First-principles data

1. pristine (100) surface of TiN, Si2Cl6 adsorbed on a full inhibitor layer of aniline (bound by aniline → C6H6N* + ½ H2; 4.5 per nm²), slab cell with a surface area of 1.78 nm²: rev-vdW-DF2//r2SCAN+rVV10 (remark: not checked against measurements; its electronic state is in doubt) E_ads of the molecule (negative = bound) -0.36 eV
2. monoclinic HfO2(-111) hydroxylated to 2.3 OH/nm² at terminal sites and 2.3 OH/nm² at bridging sites, reaction Ru(tmm)(CO)3 → Ru(tmm)(CO)2* + CO (Ru(tmm)(CO)3 = tricarbonyl(trimethylenemethane)ruthenium) at a full inhibitor layer of (dimethylamino)trimethylsilane (bound by SiMe3(NMe2) + H* → SiC3H9* + C2H7N; 3.1 per nm²), cell footprint 1.31 nm², gas pressure set to 10 Pa: transition-state theory on rev-vdW-DF2//r2SCAN+rVV10 (remark: not checked against measurements; from a constrained structure, not a true saddle; the final products' energy is unknown; with estimated vibrations) log10 of the net rate per site in s⁻¹ at 150 °C, for this reaction in the absence of competing ones -56.6, log10 of the net rate per site in s⁻¹ at 250 °C, for this reaction in the absence of competing ones -45.9, log10 of the net rate per site in s⁻¹ at 350 °C, for this reaction in the absence of competing ones -38.7